Simulation summary

HgZn4Te5 in Imm2 by r²SCAN+rVV10 => mass density 6.23 g/cm^3, signed distance to the hull of all other phases (positive above) 6 meV/atom, cohesive energy E_c 2.45 eV atom⁻¹
Au2SrCsSb2 in P-3m1 by r²SCAN+rVV10 => mass density 7.36 g/cm^3, signed distance to the hull of all other phases (positive above) 20 meV/atom, cohesive energy E_c 3.40 eV atom⁻¹, density of states at the Fermi energy 0.23 per eV per atom
Ba5O4Te in Immm by r2SCAN => mass density 5.67 g/cm^3, signed distance to the hull of all other phases (positive above) 73 meV/atom, cohesive energy E_c 4.95 eV atom⁻¹
alpha-HfNI by r²SCAN+D4 => mass density 7.32 g/cm^3
ordered Na0.5Li0.5F in R3m by r²SCAN+rVV10 => mass density 2.48 g/cm^3, signed distance to the hull of all other phases (positive above) 131 meV/atom, cohesive energy E_c 4.09 eV atom⁻¹
MAX-phase SnHf2N by PBE => mass density 12.04 g/cm^3, signed distance to the hull of all other phases (positive above) 23 meV/atom, cohesive energy E_c 6.30 eV atom⁻¹, density of states at the Fermi energy 0.40 per eV per atom
TiCu2Hg in Fm-3m by r2SCAN => mass density 10.67 g/cm^3, signed distance to the hull of all other phases (positive above) 72 meV/atom, cohesive energy E_c 3.26 eV atom⁻¹, density of states at the Fermi energy 0.47 per eV per atom
MoNbCsO6 in Cc by r2SCAN => mass density 4.85 g/cm^3, cohesive energy E_c 5.84 eV atom⁻¹
PTeI in P3m1 by optB86b-vdW => mass density 5.36 g/cm^3, signed distance to the hull of all other phases (positive above) 81 meV/atom
IrSrAs in Pnma by r²SCAN+rVV10 => mass density 8.29 g/cm^3, cohesive energy E_c 4.95 eV atom⁻¹, density of states at the Fermi energy 0.076 per eV per atom
Zr4CN3 in R-3m by PBEsol => mass density 7.22 g/cm^3, density of states at the Fermi energy 0.30 per eV per atom
Pb4Sr3Te7 in R3 by r²SCAN+rVV10 => mass density 6.62 g/cm^3, signed distance to the hull of all other phases (positive above) 18 meV/atom, cohesive energy E_c 3.69 eV atom⁻¹
VCO4 in C2/m by r²SCAN+D4 => mass density 2.67 g/cm^3
Hf4Cs8AsF21 in Pm by r2SCAN => mass density 5.15 g/cm^3, signed distance to the hull of all other phases (positive above) 32 meV/atom, cohesive energy E_c 5.01 eV atom⁻¹
BaSO4 in I41/amd by r2SCAN => mass density 4.48 g/cm^3, signed distance to the hull of all other phases (positive above) 38 meV/atom, cohesive energy E_c 5.14 eV atom⁻¹; vs measured: BaSO4 (Pnma): cohesive energy 2929 kJ/mol, or 5.06 eV per atom (298 K, enthalpy of atomisation at 298.15 K); BaSO4 (barite, Pnma): density 4.5 g/cm³ (pure)
Sr3In2 in I4/mmm by r2SCAN => mass density 4.32 g/cm^3, signed distance to the hull of all other phases (positive above) 33 meV/atom, cohesive energy E_c 2.49 eV atom⁻¹, density of states at the Fermi energy 0.51 per eV per atom
ScAgP2S6 in P-31c by r²SCAN+D4 => mass density 3.16 g/cm^3, signed distance to the hull of all other phases (positive above) -38 meV/atom
SrCu2Si2 in I4/mmm by r2SCAN => mass density 5.21 g/cm^3, signed distance to the hull of all other phases (positive above) 16 meV/atom, cohesive energy E_c 4.16 eV atom⁻¹, density of states at the Fermi energy 0.31 per eV per atom
MoVKO6 in P-1 by r2SCAN => mass density 3.58 g/cm^3, signed distance to the hull of all other phases (positive above) 14 meV/atom, cohesive energy E_c 5.47 eV atom⁻¹
MgCuCsTe2 in Cccm by r²SCAN+rVV10 => mass density 5.09 g/cm^3, signed distance to the hull of all other phases (positive above) 27 meV/atom, cohesive energy E_c 3.23 eV atom⁻¹
Hg3Br2 in C2/m by r²SCAN+rVV10 => mass density 8.88 g/cm^3, signed distance to the hull of all other phases (positive above) 15 meV/atom, cohesive energy E_c 1.42 eV atom⁻¹
GeAsTe in R-3m by vdW-DF3-opt2 => mass density 5.55 g/cm^3, signed distance to the hull of all other phases (positive above) 42 meV/atom, density of states at the Fermi energy 0.07 per eV per atom
perovskite-type Rh3YB in Pm-3m by r2SCAN => mass density 9.31 g/cm^3, signed distance to the hull of all other phases (positive above) -52 meV/atom, cohesive energy E_c 6.14 eV atom⁻¹, density of states at the Fermi energy 0.58 per eV per atom
monoclinic Ho2O3 by r2SCAN => mass density 9.36 g/cm^3, signed distance to the hull of all other phases (positive above) 30 meV/atom; vs measured: Ho2O3 (cubic, Ia-3): density 8.41 g/cm³ (theoretical density)
Zn2AuCs in R3m by r²SCAN+rVV10 => mass density 6.69 g/cm^3, cohesive energy E_c 2.19 eV atom⁻¹, density of states at the Fermi energy 0.355 per eV per atom
TaFe2 in Fd-3m by r2SCAN => mass density 12.07 g/cm^3, signed distance to the hull of all other phases (positive above) -6 meV/atom, cohesive energy E_c 5.84 eV atom⁻¹, density of states at the Fermi energy 1.00 per eV per atom
Au2Sr2O5 in P42/m by r2SCAN => mass density 7.87 g/cm^3, signed distance to the hull of all other phases (positive above) 88 meV/atom, cohesive energy E_c 4.29 eV atom⁻¹
Bi2Pd2Cs in I4/mmm by r²SCAN+rVV10 => mass density 8.41 g/cm^3, signed distance to the hull of all other phases (positive above) 73 meV/atom, cohesive energy E_c 3.28 eV atom⁻¹, density of states at the Fermi energy 0.57 per eV per atom
CoNb4P in P4/mcc by r2SCAN => mass density 8.18 g/cm^3, signed distance to the hull of all other phases (positive above) 74 meV/atom, cohesive energy E_c 6.09 eV atom⁻¹, density of states at the Fermi energy 0.76 per eV per atom; vs measured: density 8.2 g/cm³ (Nb4CoSi type, X-ray density, X-ray diffraction)
Tl4Ba in I4/mmm by r2SCAN => mass density 9.41 g/cm^3, signed distance to the hull of all other phases (positive above) 30 meV/atom, cohesive energy E_c 2.37 eV atom⁻¹, density of states at the Fermi energy 0.39 per eV per atom
Sc5Zr3In4N4 in P3m1 by r2SCAN => mass density 6.09 g/cm^3, signed distance to the hull of all other phases (positive above) 22 meV/atom, cohesive energy E_c 5.44 eV atom⁻¹, density of states at the Fermi energy 0.33 per eV per atom
Na5InO4 in Pmmn by r2SCAN => mass density 3.21 g/cm^3, signed distance to the hull of all other phases (positive above) 6 meV/atom, cohesive energy E_c 3.48 eV atom⁻¹